TiMnGa5 in P4/mmm by r2SCAN with spin–orbit coupling → magnetocrystalline anisotropy K -0.25 MJ/m³, E_MAE -0.17 meV per magnetic atom
PbS(100) [Fm-3m]/BP(110) [F-43m] stack by r2SCAN+rVV10 with HSE06 band edges (remark: this method missed its lab check) → electron barrier from BP into PbS -0.95 eV
Zr2IrAs in P21/m by r2SCAN → iridium electric field gradient (V_zz) -16.2 ×10²¹ V/m², η of the EFG at Ir 0.70, modulus of the iridium nuclear quadrupole coupling e²Qq/h 319 MHz, highest pure quadrupole resonance frequency of iridium 172 MHz
Ta4W3Pt in Pmmm by r2SCAN → platinum electric field gradient (V_zz) 17.3 ×10²¹ V/m², η of the EFG at Pt 0.36
Gd2O3(110) [Ia-3] on top of Sb2TeSe2(0001) [R3m] by r2SCAN+rVV10 → interface dipole potential -0.47 eV
(NH4)2SrFe(CN)6·2H2O in C2/c, electron carriers by r2SCAN with spin–orbit coupling (remark: The electrons are so heavy that they may hop rather than move in bands, which the calculation assumes) → S at carrier concentration 1e+21 cm⁻³ and T = 300 K -113 μV/K
Mg3PdPt in Cmcm by r2SCAN → palladium electric field gradient (V_zz) -0.44 ×10²¹ V/m², modulus of the palladium nuclear quadrupole coupling e²Qq/h 7.09 MHz, highest pure quadrupole resonance frequency of palladium 2.13 MHz, platinum electric field gradient (V_zz) -4.26 ×10²¹ V/m², η of the EFG at Pt 0.04
BaZrIr in P4/nmm, 193Ir Mössbauer spectrum by r2SCAN → quadrupole splitting ΔE_Q of Ir 0.27 mm/s, iridium electric field gradient (V_zz) 1.76 ×10²¹ V/m², η of the EFG at Ir 0.00
YbNi2Si2 in I4/mmm by r2SCAN → position of the lowest plasmon resonance 17.26 eV
Y3Mg3CuAuAl in P-6, 197Au Mössbauer spectrum by r2SCAN → quadrupole splitting ΔE_Q of Au 2.37 mm/s, gold electric field gradient (V_zz) 22.4 ×10²¹ V/m², η of the EFG at Au 0.00
YFeO4 in I41/amd by r2SCAN with spin–orbit coupling → orbital magnetic moment of iron with spins along c 0.016 μ_B, orbital moment per Fe atom (M ∥ a) -0.013 μ_B
HfTiO4 in P-1, vanadium atom occupying a Hf lattice site by r2SCAN with HSE06 band edges (remark: further charges may be stable) → emission bandwidth at 300 K for hole capture by a center of charge 0 0.64 eV
Ni2IrCu in P4/mmm by r2SCAN with spin–orbit coupling → orbital magnetic moment of nickel with spins along c 0.035 μ_B, orbital magnetic moment of iridium with spins along c 0.082 μ_B, orbital moment per Ni atom (M ∥ a) 0.020 μ_B, orbital moment per Ir atom (M ∥ a) 0.054 μ_B
Ni2CrS4 in Imma by r2SCAN with spin–orbit coupling → magnetocrystalline anisotropy K 0.080 MJ/m³, E_MAE 0.018 meV per magnetic atom, μ₀H_a 0.91 T, hardness parameter κ 1.44, upper bound on (BH)_max 10 kJ/m³
C20H18N4 in P-1 by r2SCAN+rVV10 shifted to the HSE06 gap → reciprocal dispersive power 7.1
PdGeS3 in C2/m by r2SCAN with spin–orbit coupling (remark: The undoped crystal's own electrons and holes change the coefficient by 10 μV/K or more up to 10¹⁸ per cm³ at 900 K, and the second set's often at heavier doping and lower temperature too. Those values hang on the gap, and on giving electrons and holes the same relaxation time. r2SCAN usually makes a gap too narrow. HSE06 gives these bands a gap of 2.22 eV) → undoped thermopower at 600 K with ∇T along the direction of best electrical conduction -881 μV/K, intrinsic thermopower along the second most conductive direction at 600 K -618 μV/K
MgRhAu2 in P4/mmm, 197Au Mössbauer spectrum by r2SCAN → quadrupole splitting ΔE_Q of Au 1.65 mm/s, gold electric field gradient (V_zz) 15.2 ×10²¹ V/m², η of the EFG at Au 0.36
Ca4GeN4 in P21/c, antisite Ca on the Ge sublattice, in the growth that favours it most by r2SCAN with HSE06 band edges → formation energy (charge -1, Fermi level at VBM) 4.70 eV, formation energy (charge -2, Fermi level at VBM) 6.20 eV
Sc4Co2RuSn in R-3m by r2SCAN with spin–orbit coupling → orbital magnetic moment of ruthenium with spins along c 0.013 μ_B, orbital moment per Ru atom (M ∥ a) 0.016 μ_B
HfNbCr in Imma by r2SCAN with spin–orbit coupling → magnetocrystalline anisotropy K 0.26 MJ/m³, E_MAE 0.088 meV per magnetic atom
NaY(PO4)F in C2/m, O on F's site by r2SCAN with HSE06 band edges (remark: further charges may be stable) → donor level (+/0) above E_v 1.43 eV, donor level (+/0) below E_c 6.09 eV, acceptor level (0/−) above E_v 2.30 eV, acceptor level (0/−) below E_c 5.22 eV
Cd3BeS4 in I-42m by r2SCAN → axial thermal expansivity (1/a)(da/dT) at 300 K 7.2 10⁻⁶/K, axial thermal expansivity (1/b)(db/dT) at 300 K 7.2 10⁻⁶/K, α_c(300 K) 4.1 10⁻⁶/K
HfAuAl2 in P4/mmm by r2SCAN → modulus of the gold nuclear quadrupole coupling e²Qq/h 270 MHz, highest pure quadrupole resonance frequency of gold 135 MHz
Sc3SiN in Cmcm by r2SCAN → formation energy per atom -1.2 eV/atom